Computed values

We ran DFT-HSE06 on monoclinic Ta2MoCN2 in Pm, monoclinic and found that its calculated energy gap is 0.00 eV.
We ran DFT-r2SCAN on the (110) half-Heusler NaCdAs surface (9.2 Å thick film) and found that its ionization potential is 3.71 eV.
When the (11-20) surface of MgTi2C in R-3m (6.1 Å film) is calculated with DFT-PBEsol, the calculated energy gap is 0.00 eV.
In experiments on CdSiP2 (I-42d), the bulk modulus is 97 GPa (chalcopyrite). When CdSiP2 chalcopyrite is calculated with PET-OMAD-S (machine-learned potential), the B0 is 81 GPa.
When trigonal Rb2LiCrI6 in P-3m1, trigonal is calculated with DFT (LDA), the elastic constant C44 is -2.51 GPa.
When neutral Ni on the Mn site in tetragonal MnNi6Zn in P4/mmm, tetragonal (32-atom simulation cell) is calculated with r2SCAN+rVV10, the DOS within ~0.4 eV of EF is 0.769 states/eV per atom, the spin polarization P close to the Fermi level is -51.60 %, the net spin magnetic moment per cell is 24.64 μB and the maximum site-projected spin moment is 3.556 μB.
We ran v2-sregTM on monoclinic Ca3Cu3Zn8 in C2/m, monoclinic and found that its DOS within ~0.4 eV of EF is 0.425 states/eV per atom.
We ran DFT-r2SCAN on the (11-20) trigonal RuCoCu2Al6 surface in P3m1, trigonal (4.1 Å thick film) and found that its surface energy per unit area is 1.71 J m-2.